Computed values

Mg$_4$YPt$_5$(101) surface (P4/mmm), 9.8 Å film
functional: r2SCAN+SOC
near-Fermi-level density of states (DOS, window half-width ≈ 0.2 eV): 0.339 states/eV per atom

Fe8Al2Si (C2/m), (100) surface, 10.0 Å film
functional: r2SCAN meta-GGA
remark: doubtful: it includes the strain energy of another functional's geometry
specific surface energy: 2.0 J m-2

Ir2PdSi2 (P4/mbm), (100) surface, 14.0 Å film
functional: DFT (PBEsol)
workfunction: 5.1 eV

Sc$_2$NiIn$_2$Sn$_4$(100) surface (Cmmm), 8.5 Å film
functional: r2SCAN meta-GGA
avg. NN distance r$_{NN}$: 2.781 Å
vertical distance between the film's topmost and bottommost nuclei: 6.646 Å
shortest interatomic distance: 2.596 Å

Ni$_2$Ge (P6$_3$/mmc), Pd-for-Ni substitution (Pd$_{\mathrm{Ni}}$) (11-fold site), 1 in 24
functional: r2SCAN-L
remark: doubtful: it includes the strain energy of another functional's geometry
substitutional energy: 0.3 eV

IrPt$_4$Pd$_3$(100) surface (I4/mmm), 5.8 Å film
functional: DFT (PBEsol)
remark: doubtful
near-Fermi-level density of states (DOS, window half-width ≈ 0.2 eV): 1.861 states/eV per atom

Zr$_2$N(101) surface (I4$_1$/amd), 8.1 Å film
functional: WC
near-Fermi-level density of states (DOS, window half-width ≈ 0.2 eV): 1.016 states/eV per atom

MoNiAu2 (P4mm)
functional: r2SCAN meta-GGA
near-Fermi-level density of states (DOS, window half-width ≈ 0.4 eV): 0.666 states/eV per atom

MnB (Cmcm), Zr substituting for Mn, 1 in 12
functional: r2SCAN meta-GGA
near-Fermi-level density of states (DOS, window half-width ≈ 0.4 eV): 0.379 states/eV per atom
degree of spin polarisation around E$_F$: 9.30 %
total magnetic moment per cell: 23.07 μ_B
largest single-site spin moment (m$_{max}$): 2.324 μ_B

Ta2Co (I4/mcm), Pd substituting for Co, 1 in 8
functional: BEEF-vdW
substitutional energy: 0.6 eV

ZrPtGe (Pnma)
functional: MGGAC
remark: doubtful: the average over energy may be far from the value at the Fermi level itself, and can even change the other way
near-Fermi-level density of states (DOS, window half-width ≈ 0.4 eV): 0.235 states/eV per atom

CdSnO$_2$ (P2$_1$/m)
functional: HSE06 hybrid DFT
computed minimum vertical band gap: 1.971 eV

SrCuAsF (P4/nmm)
functional: r2SCAN meta-GGA
near-Fermi-level density of states (DOS, window half-width ≈ 0.2 eV): 0.363 states/eV per atom

Sr3As2 (C2/m)
functional: r2SCAN+rVV10
computed maximum bandgap in the neighbourhood of the Fermi energy: 0.270 eV
computed occupied-unoccupied gap: 0.270 eV

YVO$_4$ (C2/c), Nb-for-Y substitution (Nb$_{\mathrm{Y}}$), 1 in 4
functional: r2SCAN meta-GGA
lattice constant a: 7.000 Å
unit cell dimension b: 11.00 Å
cell length c: 4.956 Å
average of the 8 shortest interatomic distances from the doping site: 2.151 Å
change in average atomic volume: -4.215 %

Al$_3$NPAs (P1), Sb-for-P substitution (Sb$_{\mathrm{P}}$) (site 2 of 2), 1 in 8
functional: r2SCAN+SOC
remark: doubtful: it includes the strain energy of another functional's geometry
substitutional energy: 2.2 eV